Computed values

Task: estimate the r2SCAN+rVV10 result for polar orthorhombic (Pca21) Hf0.5Zr0.5O2 with Ca on 6.25% of the cation sites and compensating vacancies on 3.12% of the O sites ((001) film at +2% biaxial strain, one quasi-random Hf15Zr15Ca2O62 cell).
Answer: mean atomic charge of Ca from Bader analysis 1.59 e, mean atomic charge of Hf from Bader analysis 2.73 e, mean atomic charge of Zr from Bader analysis 2.68 e and mean atomic charge of O from Bader analysis -1.36 e

Q: What does r2SCAN+rVV10 give for polar orthorhombic HfO2 (space group 29) with cation-site Ca at 3.12% and compensating O vacancies on 1.56% of the O sublattice ((111) film, in-plane biaxial strain +2%, a single quasi-random Hf31CaO63 configuration)?
A: The mean atomic charge of Ca from Bader analysis is 1.58 e, the mean atomic charge of Hf from Bader analysis is 2.73 e and the mean atomic charge of O from Bader analysis is -1.37 e.

Task: estimate the r2SCAN+rVV10 result for polar orthorhombic Hf0.5Zr0.5O2 (space group 29) with cation-site Ca at 3.12% and compensating O vacancies on 1.56% of the O sublattice ((111) film, in-plane biaxial strain -2%, a single quasi-random Zr16Hf15CaO63 configuration).
Answer: mean atomic charge of Ca from Bader analysis 1.58 e, mean atomic charge of Hf from Bader analysis 2.72 e, mean atomic charge of Zr from Bader analysis 2.68 e and mean atomic charge of O from Bader analysis -1.35 e

Task: estimate the r2SCAN+rVV10 result for P42/nmc-phase ZrO2 whose cation sites are 3.12% Ca and whose O sites are 1.56% vacant, the vacancies compensating the dopant (epitaxial constraint: polar phase (111), biaxial strain -2%, orientation of lowest energy for this phase, 1 SQS, Zr31CaO63).
Answer: mean atomic charge of Ca from Bader analysis 1.58 e, mean atomic charge of Zr from Bader analysis 2.69 e and mean atomic charge of O from Bader analysis -1.35 e

Task: estimate the r2SCAN+rVV10 result for P42/nmc-phase HfO2 whose cation sites are 3.12% Ca and whose O sites are 1.56% vacant, the vacancies compensating the dopant (unstressed, disorder represented by a single Hf31CaO63 quasirandom cell).
Answer: mean atomic charge of Ca from Bader analysis 1.59 e, mean atomic charge of Hf from Bader analysis 2.74 e and mean atomic charge of O from Bader analysis -1.37 e

Task: estimate the r2SCAN+rVV10 result for P42/nmc-phase ZrO2 whose cation sites are 6.25% Ca and whose O sites are 3.12% vacant, the vacancies compensating the dopant (unstressed, disorder represented by a single Zr30Ca2O62 quasirandom cell).
Answer: mean atomic charge of Ca from Bader analysis 1.60 e, mean atomic charge of Zr from Bader analysis 2.69 e and mean atomic charge of O from Bader analysis -1.35 e